| Crystal | Symmetry | Case | Method | Result |
|---|---|---|---|---|
| (0 1 0) monoclinic GeSb$_2$SnTe$_5$ surface | Cm, #8 | 12.4 Å thin film | r²SCAN | surface energy 0.13 J/m^2 |
| Li2GeO3 | Cmc21 | (100) surface, 9.7 Å film | GGA-PBEsol | electron affinity 2.27 eV |